Simulation summary

Mo1 S3 Se3 W2 in Cm, 2D sheet, 2-layer-thick film by optB88-vdW (remark: doubtful) -> E_vac − E_CBM 4.29 eV
ordered Hf0.75Zr0.25NCl in Cm, 2D sheet, 1 monolayer by optB88-vdW -> E_vac − E_CBM 4.77 eV
GaP (gallium(III) phosphide), thin (110)-oriented layer, ca. 10 Å thick, outermost phosphorus exchanged for arsenic by HSE06@PBE -> E_vac − E_CBM 4.00 eV
ordered ZrSn0.5Si0.5O4(100) slab in I-4m2, film thickness 10.2 Å by DFT-PBE -> E_vac − E_CBM 4.30 eV
S1 Se1 Zr1, 2D sheet by HSE06@PBE -> E_vac − E_CBM 4.80 eV
baddeleyite (zirconium dioxide), (010) surface, film thickness 7.9 Å by DFT-PBE -> E_vac − E_CBM 1.68 eV; vs measured: ZrO2 (phase not stated): electron affinity = 2.4 eV
indium(III) antimonide-I(110) slab, film thickness 14.1 Å by DFT (LDA) -> E_vac − E_CBM 4.41 eV; vs measured: electron affinity = 4.59 eV (single crystal, (110) face, photoelectric threshold minus gap)
rutile-type silicon dioxide(110) slab, film thickness 5.9 Å by DFT (LDA) -> E_vac − E_CBM 4.28 eV; vs measured: SiO2 (amorphous): electron affinity = 0.9 eV (300 K, approximate)
ordered Ge0.25Si0.75(001) slab in Cmcm, H-capped slab of thickness 3.9 Å by DFT-PBEsol -> E_vac − E_CBM 3.01 eV
GeSiO4 in C2221, (110) surface, 15.2 Å film by PBE+D3(BJ) -> E_vac − E_CBM 4.09 eV
corundum-type lutetium(III) sulfide(0001) slab, film thickness 6.0 Å by HSE06@PBE -> E_vac − E_CBM 2.62 eV
zinc-blende magnesium selenide(110) slab in F-43m, film thickness 6.3 Å by HSE06@PBE -> E_vac − E_CBM 3.06 eV
WMoS4 in Pmma, sheet, 2 layers by DFT (LDA) -> E_vac − E_CBM 4.46 eV
H1 Si3, 2D sheet by DFT-HSE06 -> E_vac − E_CBM 3.44 eV
Al3 N2 P1(110) slab in Cmc2_1, film thickness 15.1 Å by PBE0@PBE -> E_vac − E_CBM 2.65 eV
Ta2O5 (tantala) in Cmmm, (110) surface, film thickness 3.7 Å by HSE06@PBE -> E_vac − E_CBM 3.18 eV; vs measured: Ta2O5 (phase not stated): electron affinity = 3.3 eV
Sc2O3 in C2/m, (100) surface, 22.5 Å film by DFT-PBEsol -> E_vac − E_CBM 2.78 eV
Pt1 Se4 Sn1 in C2/m, 2D sheet, 2-layer-thick film by PBE+D3(BJ) -> E_vac − E_CBM 4.78 eV
Si5 Sn1(11-20) slab in P3m1, H-capped slab of thickness 8.0 Å by DFT-PBEsol -> E_vac − E_CBM 3.57 eV
3R-tungsten disulphide in R3m, 2D sheet, 1 monolayer by optB88-vdW -> E_vac − E_CBM 4.00 eV
chalcopyrite copper gallium selenide(110) slab, film thickness 17.7 Å by DFT-r2SCAN -> E_vac − E_CBM 4.13 eV; vs measured: CuGaSe2 (I-42d): electron affinity = 4 eV
Hf3TiSe8, neutral Ti-on-Hf antisite in a sheet, 36-atom cell by DFT-HSE06 -> E_vac − E_CBM 5.06 eV
w-indium(III) nitride(10-10) slab, film thickness 12.2 Å by HSEsol -> E_vac − E_CBM 4.94 eV; vs measured: InN (P63mc): electron affinity = 5.8 eV
GaAlP2 in P3m1, (11-20) surface, 3.9 Å film by HSE06@PBE -> E_vac − E_CBM 3.48 eV
Ga2 In1 N3(100) slab in Cmc2_1, film thickness 9.9 Å by PW91 -> E_vac − E_CBM 4.87 eV
YAlO3 (yttrium orthoaluminate), thin (11-20)-oriented layer, thickness ≈ 8 Å, indices referred to the ordered cell by HSE06@PBE -> E_vac − E_CBM 2.08 eV
SiCO4 in Cc, (010) surface, 7.8 Å film by PBE+D3 -> E_vac − E_CBM 2.95 eV
Fe1 H8 Mg2 Sr1(10-10) slab in P-3m1, film thickness 7.8 Å by DFT-HSE06 (remark: doubtful) -> E_vac − E_CBM 1.50 eV
ordered In0.5Al0.5As0.5Sb0.5(11-20) slab in R3m, film thickness 4.4 Å by SCAN -> E_vac − E_CBM 3.68 eV
BN, sheet by DFT (LDA) -> E_vac − E_CBM 1.53 eV
Bi1 Sb1 Se3 in R3m, 2D sheet, 1 monolayer by DFT (LDA) -> E_vac − E_CBM 5.28 eV
ordered GaP0.4As0.6(100) slab in Imm2, film thickness 7.9 Å by DFT-r2SCAN (remark: doubtful: the k-points may have missed a band edge, or a crossing of bands) -> E_vac − E_CBM 3.95 eV